Calculated properties

1. Sc3PuS6 (P21/m, No. 11): DFT-HSE06 calculated minimum direct band gap 1.47 eV
2. Au4Zn2Ga (Cmcm, No. 63): DFT-r2SCAN N(EF) including spin-orbit coupling 0.28 per eV per atom